{"formula": "amorphous In-Ga-Zn oxide (In:Ga:Zn = 3:2:1)", "case": "In atom (with a share of the trapped electrons; neighbours O at 2.13, 2.21 and 2.46 Å; nearest metal Ga at 2.89 Å; 3.28 Å from the defect) at interstitial H (charge -1; as a hydroxyl; nearest metals Ga at 2.4 Å, Zn at 2.6 Å, In at 2.7 Å, Ga at 2.8 Å and In at 2.9 Å)", "xc": "r2SCAN meta-GGA", "remark": "not checked against measurements; a learned potential made the glass; it may ionize in a larger cell; metals trap two of the electrons, and in HSE06 such forms are almost never as stable as charge +1; without the cell's charged background, about 0.2 eV higher per unit of positive charge; with the core hole its sign may differ", "initial-state chemical shift of the In 1s binding energy from its mean in the defect-free film [eV]": 0.45, "In 1s BE shift (initial state only, same atom, defective minus pristine) [eV]": 0.17}
{"formula": "bare Mo(110) vs. the (0001) face of β-Si3N4 with 6.0 OH and 6.0 NH per nm²", "case": "initial uptake of MoF6 with no inhibitor, precursor at 10 Pa", "xc": "transition-state theory on optB88-vdW//r²SCAN+rVV10 (no better than guessing on published processes)", "remark": "r2SCAN+rVV10 missed its lab check on sticking probabilities; first steps on ideal surfaces, not a film's selectivity; the slab has a lower form; this approach missed its lab check on selectivity; uptake on Mo(110) may be too high", "log10(rate on Mo(110) / rate on hydroxylated Si3N4) at 250 °C": 8.1, "log10(rate on Mo(110) / rate on hydroxylated Si3N4) at 400 °C": 7.2, "log10(rate on Mo(110) / rate on hydroxylated Si3N4) at 550 °C": 6.5}
{"formula": "H-covered Si(110) with one adatom bound to each topmost Si", "case": "etch step (*Si)(*SiH)2SiH + F2(g) → (*SiH)2SiHF + *SiF (F2 breaking the Si-Si back bond), 1.25 nm² cell", "xc": "r²SCAN+rVV10", "length of the new Si-F bond in the product (shorter of two) [Å]": 1.61, "length of the new Si-F bond in the product (longer of two) [Å]": 1.63}
{"formula": "N on O's site in amorphous Ga-Zn oxide (Ga:Zn = 2:1)", "case": "at an O site originally bonded to Ga at 1.82 Å, Ga at 1.84 Å, Zn at 1.95 Å, Fermi level at the conduction band minimum, against ½N2 and ½O2", "xc": "r2SCAN meta-GGA", "remark": "a learned potential made the glass; not checked against measurements, and a related check on crystals missed; one site in one model", "E^f (q = +1) [eV]": 5.88, "E^f (q = -1) [eV]": 3.80}